DFT results

Ag2In9Sr3 (Immm); DFT-r2SCAN; reflectivity at 450 nm: 65 %; reflectivity at 550 nm: 64 %; reflectivity at 633 nm: 64 %; reflectivity at 650 nm: 65 %
Ca7Mn5O22SrTi3 (P1); r2SCAN+U; formation energy relative to the convex hull: 94 meV/atom; density: 4.22 g/cc
Br6GaK2Sc (R-3); r2SCAN+rVV10 shifted to the HSE06 gap; n(0): 1.92; optical dielectric constant: 3.69; index of refraction at 589 nm: 2.01; optical birefringence (λ → ∞): 0.036; refractive-index anisotropy at 589 nm: 0.041; Abbe value: 14
TiFeCo2 (P4/mmm); DFT-r2SCAN; mean Bader charge on titanium atoms: 1.34 e; mean Bader charge on iron atoms: 0.22 e; mean Bader charge on cobalt atoms: -0.78 e
OSc2Se2 (Ibam); DFT-r2SCAN; ratio of bulk modulus to shear modulus: 2.30; longitudinal sound velocity v_L: 5.65 km s⁻¹; shear sound velocity: 2.97 km s⁻¹; average speed of sound: 3.32 km s⁻¹; Debye temp.: 376 K; κ_min: 0.93 W/m·K
PbTcO4 (P21/c); DFT-r2SCAN; principal EFG component V_zz at the Pb site: -6.02 ×10²¹ V/m²; asymmetry parameter of the electric field gradient at Pb: 0.95; principal EFG component V_zz at the Tc site: 5.98 ×10²¹ V/m²; asymmetry parameter of the electric field gradient at Tc: 0.25; absolute value of eQV_zz/h at the technetium nucleus: 18.7 MHz; Tc NQR frequency ν_NQR (highest line): 3.09 MHz
Ba2Pt2Au (C2/c); DFT-r2SCAN; Ba-5d N(E_F) per eV per Ba atom: 0.28; Pt-5d N(E_F) per eV per Pt atom: 0.14; Au-5d N(E_F) per eV per Au atom: 0.051
Sc2RuZn (Fm-3m); DFT-r2SCAN; Re(ε) at 633 nm: 6.1; Im(ε) at 633 nm: 13
CoFeP2 (Pmn21); DFT-r2SCAN; 3d-projected electron count per Fe site in the occupied bands: 7.1; mean energy of the filled iron 3d states measured from the Fermi level: -2.17 eV; 3d-projected electron count per Co site in the occupied bands: 8.0; mean energy of the filled cobalt 3d states measured from the Fermi level: -2.56 eV; 3p-projected electron count per P site in the occupied bands: 3.5; mean energy of the filled phosphorus 3p states measured from the Fermi level: -5.29 eV
Co4HfP2 (P42/mnm); DFT-r2SCAN; DOS at the Fermi level (SOC included): 0.53 per eV per atom; SOC-corrected cohesive energy: 5.12 eV/atom
CaK2Se4Zr (P2/m); r2SCAN+rVV10 shifted to the HSE06 gap; calculated absorption threshold measured from the band-gap energy: 0.22 eV; optical absorption edge at 10 μm⁻¹ (direct transitions only): 2.90 eV; 589 nm absorption coefficient due to k-conserving transitions: 2.5 per μm; limiting efficiency of a 0.5-micrometre-thick solar cell based on the direct absorption spectrum: 23.3 %
AgAu2 (P-3m1); DFT-r2SCAN; L*: 90; CIELAB a* (+ red, − green): 2; CIELAB b* (+ yellow, − blue): 19; chroma C*: 19
Ac2MnFeO6 (Cmmm); r2SCAN+U; atomic volume: 12.6 A^3/atom
usovite-type Ba2CaF14Fe2Mn; r2SCAN+U; absolute value of eQV_zz/h at the calcium nucleus: 3.03 MHz; Ca NQR frequency ν_NQR (highest line): 0.584 MHz; principal EFG component V_zz at the Mn site: -5.27 ×10²¹ V/m²; asymmetry parameter of the electric field gradient at Mn: 0.72; absolute value of eQV_zz/h at the manganese nucleus: 42.1 MHz; Mn NQR frequency ν_NQR (highest line): 11.7 MHz
YNi4B2 (P42/mnm); DFT-r2SCAN; D(E_F): 0.47 per eV per atom
Eu4OSb2 (I4/mmm); DFT-HSE06; calculated band-gap energy: 0.00 eV
CoLa8NiRh2 (Cmmm); DFT-r2SCAN; ρλ product along the least favorable axis: 30.7 ×10⁻¹⁶ Ω m²
AgBi2S5Sc (Cmc21); DFT-r2SCAN; ratio of bulk modulus to shear modulus: 2.84; longitudinal sound velocity v_L: 3.10 km s⁻¹; shear sound velocity: 1.52 km s⁻¹; average speed of sound: 1.70 km s⁻¹; Debye temp.: 176 K; κ_min: 0.41 W/m·K
BiLaSi (Cmcm); r2SCAN+rVV10; reflectivity at 450 nm: 49 %; reflectivity at 550 nm: 45 %; reflectivity at 633 nm: 47 %; reflectivity at 650 nm: 47 %
DyMn2O5 (Pbam); r2SCAN+U; rigidity modulus: 91.9 GPa; E: 235 GPa; Poisson's ratio: 0.28; density: 6.70 g/cc; hydrostatic bulk modulus: 172 GPa; A^U: 0.35; vs experiment: density = 6.7 g/cm³ (pycnometry)
Eu3In2P4 (Pnnm); r2SCAN+rVV10; ρλ product along the least favorable axis: 479 ×10⁻¹⁶ Ω m²; charge-current spin polarization P_j: 56 %
K3InO3 (P-1); DFT-r2SCAN; 2p-projected electron count per O site in the occupied bands: 5.1; normalized first moment of the occupied O 2p projected density of states about the VBM: -0.73 eV
Bi2Ga2O7Rb2 (P-3m1); r2SCAN shifted to the HSE06 gap; optical absorption edge at 1 μm⁻¹ (direct transitions only): 4.68 eV; calculated absorption threshold measured from the band-gap energy: 0.14 eV; optical absorption edge at 10 μm⁻¹ (direct transitions only): 4.89 eV; 589 nm absorption coefficient due to k-conserving transitions: 0.00 per μm; limiting efficiency of a 0.5-micrometre-thick solar cell based on the direct absorption spectrum: 0.0 %
CFe3V3 (Fd-3m); DFT-r2SCAN; J_s: 0.67 T; spin polarization at E_F: 6 %